Computed values

Task: estimate the DFT-PBEsol result for the band of the bend of NH bonded to two Si (the lower in wavenumber of 2 such; 3 modes per cell) at the reacting site before the step N-H* + HfBr4 → N-HfBr3* + HBr on (0001)-oriented β-Si3N4 with 6.0 NH2 and 6.0 NH surface species per nm² (simulation cell of 1.5 nm²) (remark: such values missed their lab check in r2SCAN+rVV10).
Answer: harmonic wavenumber (intensity-weighted mean) 838 cm-1

Q: What does DFT-r2SCAN give for Fe dissolved interstitially in amorphous silicon nitride SiN:H with 20% H (charge +1 e, most stable site in each amorphous cell, cell-averaged) (remark: the glass is a bond-switching model)?
A: The Bader charge of Fe is 0.95 e and the net spin moment is 3 μB.

Task: estimate the RPBE on r2SCAN geometries result for an excess Sn atom in non-crystalline Ti47N33O20 (inserted into the largest voids, then relaxed, average over sites) (remark: the same calculation in r2SCAN missed its lab check; a learned potential made the glass; some hops end in hardly any well; other atoms move most in some hops; single hops understate the barrier to diffusion).
Answer: barrier of the easiest single hop 2.17 eV and solution energy at the easiest hop's saddle (against bulk Sn) 4.30 eV

Task: estimate the r2SCAN+rVV10 result for SrO-terminated tetragonal SrTiO3 (001), bare before modification, with 0.8 O/nm² substituted by 2 Br each (cell area 1.21 nm²).
Answer: mean Bader charge (added Br bonded to 4 Sr) -0.82 e and mean Br-Sr bond length (added Br bonded to 4 Sr) 3.213 Å